Computed values

When one potassium atom on an unsupported 1T-TiS2 monolayer with two sulfur vacancies, one on each side, at the closest possible distance (where it lands) is calculated with r2SCAN+rVV10, the Bader charge on the K atom is 0.90 e, the nearest-neighbor K–S distance is 3.30 Å and the nearest-neighbor K–Ti distance is 3.76 Å.
When one K atom on unsupported 1T-PtSe2 monolayer with one missing Pt atom (where it lands from above) is calculated with r2SCAN+rVV10, the Bader charge on the K atom is 0.87 e, the Hirshfeld atomic spin moment, K is 0.01 μ_B, the total magnetization is 1 μ_B and the nearest-neighbor K–Se distance is 3.15 Å.
When single K atom on freestanding monolayer 1H-WS2 with an O_S substitutional defect in the upper face (where it lands from below) is calculated with r2SCAN+rVV10, the Bader charge on the K atom is 0.91 e and the nearest-neighbor K–S distance is 3.09 Å.
When K_i in amorphous Al2O3 (charge +1, mean over cells' lowest sites) is calculated with DFT-r2SCAN (remark: a learned potential made the glass), the Bader charge on the K atom is 0.83 e and the total magnetization is 0 μ_B.
When single K atom on free-standing ML 1H-WSe2 with one empty Se column (where it lands) is calculated with r2SCAN+rVV10, the Bader charge on the K atom is 0.87 e, the Hirshfeld atomic spin moment, K is 0.01 μ_B, the total magnetization is 1 μ_B and the nearest-neighbor K–W distance is 3.70 Å.
When K adatom on freestanding h-BN (monolayer) with a Stone-Wales bond-rotation defect (where it lands from above) is calculated with r2SCAN+rVV10 (remark: the atom heals the defect), the Bader charge on the K atom is 0.17 e, the Hirshfeld atomic spin moment, K is 0.76 μ_B, the total magnetization is 1 μ_B, the nearest-neighbor K–N distance is 3.54 Å and the nearest-neighbor K–B distance is 3.56 Å.